AlBN2 (P3m1), -2.4% biaxial strain in the (0001) plane
functional: PBEsol
energy relative to the unstrained cell: 17.72 meV/atom
mean in-plane stress, positive in tension: -14.86 GPa

wurtzite MgO, (11-20) in-plane biaxial strain of +3%
functional: rigid-ion Morse (force field)
energy relative to the unstrained cell: 8.504 meV/atom
mean in-plane stress, positive in tension: 4.081 GPa

Sr₂PtTeO₆ (I4/m), (100) in-plane biaxial strain of +1.5%, no out-of-plane cell relaxation
functional: SevenNet-l3i5 (machine-learned potential)
energy relative to the unstrained cell: 6.035 meV/atom
mean in-plane stress, positive in tension: 4.020 GPa

ordered Mg₀.₁₂₅Zn₀.₈₇₅O (P3m1), (0001) in-plane biaxial strain of -2%
functional: PET-OMAD-S (machine-learned potential)
energy relative to the unstrained cell: 6.378 meV/atom
mean in-plane stress, positive in tension: -4.318 GPa

rock-salt PbSe (Fm-3m), +2% biaxial strain in the (111) plane
functional: PBE
energy relative to the unstrained cell: 4.987 meV/atom
mean in-plane stress, positive in tension: 1.322 GPa

Rh2O3 (R-3c), +1% biaxial strain in the (10-10) plane
functional: MACE-MPA-0+D3(BJ) (machine-learned potential)
energy relative to the unstrained cell: 1.966 meV/atom
mean in-plane stress, positive in tension: 2.905 GPa

CaH2O2 (P-3m1), +1.5% biaxial strain in the (0001) plane
functional: r²SCAN+D4
energy relative to the unstrained cell: 1.591 meV/atom
mean in-plane stress, positive in tension: 1.986 GPa

Al₃P₂As (P3m1), -2.4% axial strain in the [0001] direction
functional: MACE-MPA-0+D3(BJ) (machine-learned potential)
energy relative to the unstrained cell: 5.299 meV/atom
uniaxial stress, positive in tension: -3.344 GPa

In₂Ga₃Al₃N₈ (Pm), (100) in-plane biaxial strain of +1%
functional: PET-OMAD-S (machine-learned potential)
energy relative to the unstrained cell: 2.072 meV/atom
mean in-plane stress, positive in tension: 2.794 GPa

BaCaTi₂O₆ (Fm-3m), (110) in-plane biaxial strain of +3%
functional: rigid-ion Morse (force field)
energy relative to the unstrained cell: 22.59 meV/atom
mean in-plane stress, positive in tension: 9.469 GPa

TlIn2P3 (P3m1), +4.5% uniaxial strain along [1-100]
functional: PBE+D3(BJ)
energy relative to the unstrained cell: 12.51 meV/atom
uniaxial stress, positive in tension: 3.461 GPa

GaS, 2D sheet, +0.8% uniaxial strain along the shortest lattice vector
functional: SevenNet-l3i5+D3(BJ) (machine-learned potential)
energy relative to the unstrained cell: 0.320 meV/atom
uniaxial stress, positive in tension: 0.457 N/m

Cu₃In₂AlO₆ (C2/m), +3% axial strain in the [001] direction
functional: PBEsol+D3
energy relative to the unstrained cell: 2.117 meV/atom
uniaxial stress, positive in tension: 1.862 GPa

KNaF2 (R-3m), +6.75% shear strain between [11-20] and [0001]
functional: CHGNet 0.3.0 (machine-learned potential)
energy relative to the unstrained cell: 4.498 meV/atom
shear stress: 1.281 GPa

C49 ZrSi₂, (001) in-plane biaxial strain of +3.6%
functional: PET-OMAD-S (machine-learned potential)
energy relative to the unstrained cell: 27.40 meV/atom
mean in-plane stress, positive in tension: 7.300 GPa

WO₃ (Pm-3m), (001) in-plane biaxial strain of -1.5%
functional: PBEsol
energy relative to the unstrained cell: 13.96 meV/atom
mean in-plane stress, positive in tension: -11.35 GPa

Nb2C (P-3m1), -0.75% uniaxial strain along [11-20]
functional: PET-OMAD-S (machine-learned potential)
energy relative to the unstrained cell: 0.762 meV/atom
uniaxial stress, positive in tension: -2.103 GPa

K₄CdP₂ (R-3m), +3% strain along [0001], no Poisson relaxation
functional: LDA
energy relative to the unstrained cell: 4.053 meV/atom
uniaxial stress, positive in tension: 1.330 GPa

TaSn3Se8, sheet, +1% biaxial strain in its plane
functional: PET-OMat-S (machine-learned potential)
energy relative to the unstrained cell: 1.813 meV/atom
mean in-plane stress, positive in tension: 0.655 N/m

ordered Sn₀.₅Si₀.₅C (P-4m2), (110) in-plane biaxial strain of +3%, no out-of-plane cell relaxation
functional: MACE-MPA-0 (machine-learned potential)
energy relative to the unstrained cell: 25.09 meV/atom
mean in-plane stress, positive in tension: 9.454 GPa

β-Ag₂Te (P2₁/c), +4.5% shear, axes [010] and [100]
functional: r2SCAN
energy relative to the unstrained cell: 2.550 meV/atom
shear stress: 0.788 GPa

Pb2HfZrO6 (R3m), +1% uniaxial strain along [11-20]
functional: MACE-MPA-0 (machine-learned potential)
energy relative to the unstrained cell: 0.829 meV/atom
uniaxial stress, positive in tension: 1.756 GPa

1T-SnSe2 (P-3m1), -1% biaxial strain in the (0001) plane
functional: PET-OMat-S+D3(BJ) (machine-learned potential)
energy relative to the unstrained cell: 2.244 meV/atom
mean in-plane stress, positive in tension: -1.460 GPa

Ge4S2SeTe (Pm), +2% biaxial strain in the (001) plane, other dimensions held
functional: LDA
remark: doubtful
energy relative to the unstrained cell: 5.843 meV/atom

zinc-blende Si₀.₅Ge₀.₅, (001) in-plane biaxial strain of +1.6%
functional: LDA
energy relative to the unstrained cell: 4.991 meV/atom
mean in-plane stress, positive in tension: 2.404 GPa

baddeleyite-type NbNO (P21/c), -1.5% uniaxial strain along [001]
functional: PET-MAD-S 1.6 (machine-learned potential)
energy relative to the unstrained cell: 3.028 meV/atom
uniaxial stress, positive in tension: -6.036 GPa

MoRe₆Co (P-6m2), (11-20) in-plane biaxial strain of +1%
functional: PBEsol
energy relative to the unstrained cell: 5.259 meV/atom
mean in-plane stress, positive in tension: 5.898 GPa

Ta₂Nb₂AsP₃ (Pmm2), -1.2% axial strain in the [100] direction
functional: PET-OMat-S (machine-learned potential)
energy relative to the unstrained cell: 1.671 meV/atom
uniaxial stress, positive in tension: -2.707 GPa

wurtzite ZnSe (P63mc), -1% biaxial strain in the (0001) plane
functional: Stillinger-Weber (force field)
energy relative to the unstrained cell: 1.579 meV/atom
mean in-plane stress, positive in tension: -1.107 GPa

Ag₃Al₅ (Amm2), +2.25% axial strain in the [001] direction
functional: PBEsol
remark: doubtful
energy relative to the unstrained cell: 1.752 meV/atom

ordered Ge₀.₅Si₀.₅O₂ (Cmmm), (100) in-plane biaxial strain of -1%
functional: PET-MAD-S 1.6+D3(BJ) (machine-learned potential)
energy relative to the unstrained cell: 3.811 meV/atom
mean in-plane stress, positive in tension: -7.409 GPa

FeSi-type RuSi (P2₁3), +3% axial strain in the [111] direction
functional: vdW-DF-cx
energy relative to the unstrained cell: 12.10 meV/atom
uniaxial stress, positive in tension: 9.615 GPa